monoclinic gallium(III) oxide, complex of nitrogen replacing oxygen and zinc replacing gallium (NO–ZnGa), charge +3, spin 1/2, on the Ga site with 4 O at a mean 1.84 Å and the O site with 3 Ga at a mean 1.91 Å, about Cs symmetry, nucleus: Zn with 3 O at 1.85 to 1.92 Å, part of the defect, 2.35 Å from the atom with the most spin by PBEsol on HSE06 geometries (remark: the isotropic part lacks core polarization) => isotropic part of the zinc-67 hyperfine coupling -2.41 MHz, axial component (A∥ − A_iso)/2 of the ⁶⁷Zn hyperfine tensor 3.34 MHz
reaction CH3C(O)OOH + Si(OH)3(Si(GeH3)2(SiH3)) ⟶ CH3COOH + Si(OH)3(OSi(GeH3)2(SiH3)) (aqueous), undissociated molecules at 1 mol/L in pure water, no explicit solvent by r²SCAN-D4/SMD//B3LYP-D4 (remark: checked against only a few measurements) => Δ_rG(25 °C) -496.0 kJ/mol
gallium(III) phosphide, complex of cadmium replacing gallium and oxygen replacing phosphorus (CdGa–OP), charge -1, spin 1/2, about C3v symmetry, nucleus: Ga with 4 P at 2.36 to 2.38 Å, 4.0 Å from the atom with the most spin, mean of 6 alike by PBEsol on HSE06 geometries (remark: this charge is never the stable one; probably depends on the cell's size; the isotropic part lacks core polarization) => ⁶⁹Ga isotropic hyperfine coupling 115 MHz, anisotropic part (A∥ − a_iso)/2 of the ⁶⁹Ga hyperfine interaction 2.52 MHz
Ru(acac)2(CO)2 adsorbed on Ru(10-15), acac: acetylacetonate by rev-vdW-DF2 (remark: this method missed its lab check on binding energies; some starts fell apart, so it may be short-lived) => free energy of adsorption with harmonic vibrational contributions at 200 °C and 10 Pa -1.96 eV, free energy of adsorption with harmonic vibrational contributions at 300 °C and 10 Pa -1.60 eV, free energy of adsorption with harmonic vibrational contributions at 400 °C and 10 Pa -1.24 eV
amorphous Ga-Zn oxide (Ga:Zn = 1:5), O atom (bonded to 4 Zn; 2.92 Å from the defect) (the higher in coupling of 2 such) at an O vacancy holding one H (charge +1; as H on metal; the missing O was bonded to 5 Zn; nearest metals Zn at 1.9 Å, Zn at 2.3 Å, Zn at 2.3 Å, Zn at 2.4 Å and Zn at 2.7 Å) by LAK on r²SCAN geometries (remark: such values missed their lab check; a learned potential made the glass) => nuclear quadrupole coupling constant C_Q of ¹⁷O -2.88 MHz
amorphous multicomponent oxide with In, Ga and Zn cations in a mole ratio of 2:1:1, Ga atom (neighbours O at 1.79, 1.86, 1.87 and 1.92 Å; nearest metal In at 3.02 Å; 3.35 Å from the defect) at interstitial H (charge +1; as a hydroxyl; nearest metals Ga at 2.4 Å, Ga at 2.6 Å, Ga at 2.8 Å, In at 3.1 Å and Zn at 3.1 Å) by LAK ΔSCF on r²SCAN geometries (remark: not checked against measurements; a learned potential made the glass; without the cell's charged background, about 0.2 eV higher per unit of positive charge) => Ga 2p BE shift vs. mean Ga BE of the defect-free film 0.10 eV
a-Ga-Zn-O (cation ratio Ga:Zn = 1:1), Ga atom (bonded to 4 O; 3.27 Å from the defect) at an O vacancy (charge +2; the missing O was bonded to 4 Zn; nearest metals Zn at 2.3 Å, Zn at 2.5 Å, Zn at 2.7 Å, Zn at 2.7 Å and Ga at 3.3 Å) by HSE06 on r²SCAN geometries (remark: such values missed their lab check; a learned potential made the glass) => ⁷¹Ga NMR quadrupolar coupling parameter C_Q -17.4 MHz
CdTe (F-43m) with I on 3.12% of the Te sites (4.5×10²⁰ cm⁻³), periodic array of neutral dopants, at the undoped r2SCAN+rVV10 lattice by r²SCAN (remark: not checked against measurements; rough, as the carriers share unlike valleys) => mean lattice strain Δa/a on cell relaxation 0.351 %, solute lattice expansion coefficient (linear strain per solute number density) 7.77 Å^3, calculated strain-induced band-gap shift (dopant lattice strain only) -0.034 eV